Simulation summary

| Formula | Space group | Case | Theory | Isomer shift against Ir metal (Ir) [mm/s] |
|---|---|---|---|---|
| GaPdIrTi | I-4m2 | 193Ir nuclear gamma resonance (NGR) spectrum | r²SCAN | 0.16 |
| CaGaIrO6 | P-31c | 193Ir Mössbauer spectrum | r²SCAN | 1.56 |
| GaIr2Ti2Li2Si | P-4m2 | 193Ir nuclear gamma resonance (NGR) spectrum | r²SCAN | 1.17 |
| ZnPdIrTi | I-4m2 | 193Ir nuclear gamma resonance (NGR) spectrum | r²SCAN | 0.53 |
| WIr2Zn | P4/mmm | 193Ir Mössbauer spectrum | r²SCAN | 0.30 |
| In7Ir2Zr | I4/mmm | 193Ir nuclear gamma resonance (NGR) spectrum | r²SCAN | -0.21 |
| ZnPd2IrSc4 | R-3m | 193Ir nuclear gamma resonance (NGR) spectrum | r²SCAN | 2.01 |
| Fe2NiIr | Cmmm | 193Ir Mössbauer spectrum | r²SCAN | 1.07 |